Computed values

Compound	Symmetry	Theory	Result
Ba3AgBi2O9	P-3m1	r2SCAN	Bi 6p orbital occupancy per atom 1.1; Bi 6p-band center vs. EF (occupied states) -4.87 eV; O 2p orbital occupancy per atom 5.1; O 2p-band center vs. EF (occupied states) -2.64 eV
Ni3TeSe	P21/m	r2SCAN	Ni 3d orbital occupancy per atom 8.9; Ni 3d-band center vs. EF (occupied states) -2.10 eV; Te 5s orbital occupancy per atom 1.8; Te 5s-band center vs. EF (occupied states) -12.49 eV; Te 5p orbital occupancy per atom 4.3; Te 5p-band center vs. EF (occupied states) -4.53 eV
YMgAu2Ga2	P-3m1	r2SCAN	Y 4d orbital occupancy per atom 2.1; Y 4d-band center vs. EF (occupied states) -2.58 eV; Au 5d orbital occupancy per atom 9.6; Au 5d-band center vs. EF (occupied states) -5.31 eV; Ga 4s orbital occupancy per atom 1.4; Ga 4s-band center vs. EF (occupied states) -6.79 eV
CsK2Na3Cl6	C2/m	r2SCAN+rVV10	Cs 5p orbital occupancy per atom 6.0; band center ε_5p − E_VBM of occupied Cs states -5.97 eV; K 3p orbital occupancy per atom 6.0; band center ε_3p − E_VBM of occupied K states -11.25 eV; Cl 3p orbital occupancy per atom 5.8; band center ε_3p − E_VBM of occupied Cl states -0.70 eV
C18H20N8NiO2	P-1	r2SCAN+rVV10	N 2p orbital occupancy per atom 3.5; band center ε_2p − E_VBM of occupied N states -4.40 eV; H 1s orbital occupancy per atom 0.6; band center ε_1s − E_VBM of occupied H states -6.50 eV
Cs3LaSb2Te6	C2/m	r2SCAN+rVV10	Cs 5p orbital occupancy per atom 6.0; band center ε_5p − E_VBM of occupied Cs states -8.73 eV; La 5d orbital occupancy per atom 1.8; La 4f orbital occupancy per atom 0.2; band center ε_4f − E_VBM of occupied La states -0.78 eV; Sb 5s orbital occupancy per atom 2.0
Ag2AuIn	I-4m2	r2SCAN	In 5p orbital occupancy per atom 2.6; In 5p-band center vs. EF (occupied states) -3.57 eV
Sc4FePd	C2/c	r2SCAN	Sc 3d orbital occupancy per atom 1.8; Sc 3d-band center vs. EF (occupied states) -1.51 eV; Fe 3d orbital occupancy per atom 7.0; Fe 3d-band center vs. EF (occupied states) -1.89 eV; Pd 4d orbital occupancy per atom 9.3; Pd 4d-band center vs. EF (occupied states) -3.67 eV
Ca7ZrN6	Ibam	r2SCAN	Zr 4d orbital occupancy per atom 2.6; band center ε_4d − E_VBM of occupied Zr states -1.97 eV; N 2p orbital occupancy per atom 4.7; band center ε_2p − E_VBM of occupied N states -0.99 eV
Ta2BSb	P63/mmc	r2SCAN	Ta 5d orbital occupancy per atom 4.0; Ta 5d-band center vs. EF (occupied states) -3.07 eV; B 2p orbital occupancy per atom 2.6; B 2p-band center vs. EF (occupied states) -3.40 eV; Sb 5s orbital occupancy per atom 1.5; Sb 5s-band center vs. EF (occupied states) -10.22 eV
Ba7I2Br12	P-6	r2SCAN+rVV10	Ba 5p orbital occupancy per atom 6.0; band center ε_5p − E_VBM of occupied Ba states -11.39 eV; I 5p orbital occupancy per atom 5.7; band center ε_5p − E_VBM of occupied I states -0.48 eV; Br 4p orbital occupancy per atom 5.8; band center ε_4p − E_VBM of occupied Br states -1.32 eV
Tl3AcOs2O9	P-3m1	r2SCAN	Ac 5f orbital occupancy per atom 0.6; Ac 5f-band center vs. EF (occupied states) -3.86 eV; Os 5d orbital occupancy per atom 5.1; Os 5d-band center vs. EF (occupied states) -5.28 eV; O 2p orbital occupancy per atom 4.7; O 2p-band center vs. EF (occupied states) -3.95 eV
Ni3Ir2Pt2	C2/m	r2SCAN	Ni 3d orbital occupancy per atom 8.7; Ni 3d-band center vs. EF (occupied states) -2.19 eV; Ir 5d orbital occupancy per atom 7.9; Ir 5d-band center vs. EF (occupied states) -3.55 eV; Pt 5d orbital occupancy per atom 8.9; Pt 5d-band center vs. EF (occupied states) -3.99 eV
Y3Zn2Ga7	Cmmm	r2SCAN	Y 4d orbital occupancy per atom 2.2; Y 4d-band center vs. EF (occupied states) -2.33 eV; Zn 3d orbital occupancy per atom 9.9; Zn 3d-band center vs. EF (occupied states) -7.92 eV; Ga 4s orbital occupancy per atom 1.1; Ga 4s-band center vs. EF (occupied states) -6.53 eV
DyCr4Al8	I4/mmm	r2SCAN	Dy 5d orbital occupancy per atom 2.3; Dy 5d-band center vs. EF (occupied states) -2.47 eV; Cr 3d orbital occupancy per atom 5.1; Cr 3d-band center vs. EF (occupied states) -2.46 eV; Al 3p orbital occupancy per atom 2.2; Al 3p-band center vs. EF (occupied states) -3.65 eV
NiTi4O4(PO4)4	P21/c	r2SCAN+U	Ni 3d orbital occupancy per atom 8.1; band center ε_3d − E_VBM of occupied Ni states -2.55 eV; Ti 3d orbital occupancy per atom 1.9; band center ε_3d − E_VBM of occupied Ti states -3.48 eV; P 3p orbital occupancy per atom 1.0; band center ε_3p − E_VBM of occupied P states -5.27 eV
CsGaHfCl6	P-31c	r2SCAN+rVV10	Cl 3p orbital occupancy per atom 5.4; band center ε_3p − E_VBM of occupied Cl states -2.45 eV
Li2LaCeF8	I-4	r2SCAN+U	Ce 4f orbital occupancy per atom 1.2; band center ε_4f − E_VBM of occupied Ce states -0.32 eV; F 2p orbital occupancy per atom 5.6; band center ε_2p − E_VBM of occupied F states -5.47 eV
Sr2RhSb2	C2/m	r2SCAN+rVV10	Rh 4d orbital occupancy per atom 8.6; Rh 4d-band center vs. EF (occupied states) -2.26 eV; Sb 5s orbital occupancy per atom 1.7; Sb 5s-band center vs. EF (occupied states) -9.29 eV; Sb 5p orbital occupancy per atom 4.1; Sb 5p-band center vs. EF (occupied states) -2.50 eV
NH4LiBeF4	Pna21	r2SCAN	N 2p orbital occupancy per atom 4.2; band center ε_2p − E_VBM of occupied N states -5.36 eV; H 1s orbital occupancy per atom 0.4; band center ε_1s − E_VBM of occupied H states -5.38 eV; F 2p orbital occupancy per atom 5.7; band center ε_2p − E_VBM of occupied F states -1.27 eV
MnRhGe	Ima2	r2SCAN	Ge 4p orbital occupancy per atom 3.1; Ge 4p-band center vs. EF (occupied states) -4.17 eV
CH7N7O4	Pc	r2SCAN+rVV10	N 2p orbital occupancy per atom 3.2; band center ε_2p − E_VBM of occupied N states -5.31 eV
Sr2Rh3IrSn4	P-4m2	r2SCAN	Sn 5p orbital occupancy per atom 2.8; Sn 5p-band center vs. EF (occupied states) -3.17 eV
Y4CoIn3	P4/mmm	r2SCAN	In 5p orbital occupancy per atom 2.3; In 5p-band center vs. EF (occupied states) -2.12 eV